Formula  Space group  System  Theory  Change in volume [%]
Fe7Pt2Co5  #123  under 3 GPa  GGA-PBEsol  -1.353